trisilylamine adsorbed on Si(100)-(2×1), with one F on each dimer atom (undissociated, 0.85 molecules/nm²) was studied in r²SCAN+rVV10 (remark: at best metastable, as a reacted form is lower in r2SCAN+rVV10), where its shortest nonbonded distance from Si of the adsorbed species to F of the substrate surface equals 3.02 Å, its largest change in Si-H bond length on adsorption equals 0.017 Å and its largest change in Si-N bond length on adsorption equals 0.015 Å.